LDA gives La3Fe2AlO9 (Cmmm) a net magnetic moment of 0.42 μB per atom.
PBE predicts that La3CeO4 (Amm2) (at a pressure of 15 GPa) has a volume of 19.4 Å³ per atom.
PBE predicts that CsRb3F2Br2 (I4/mmm) has a mean electron effective mass of 0.44 electron masses.
r2SCAN predicts that InGaAl2O6 (R3) ([0001] axis strained uniaxially by -2%) has an energy relative to the unstrained cell of 3.820 meV/atom and a uniaxial stress, positive in tension of -6.253 GPa.
PBEsol predicts that antiperovskite lithium oxide bromide has a calculated smallest direct gap of 4.320 eV.
PBE predicts that AuCo2Sn (P-6m2) (magnetic moments reversed on every other (0001) plane) (remark: doubtful: it includes the strain energy of another functional's geometry) has an energy relative to the ferromagnetic start of 205.7 meV per Co atom.
LDA gives elemental silicon (Pm-3m) (at a pressure of 10 GPa) a density of states within about 0.2 eV of the Fermi level of 0.398 states/eV per atom and a mean Fermi velocity of 13.31 10⁵ m/s.
HSE06 predicts that a sheet of diantimony triselenide has an electron affinity of 4.63 eV.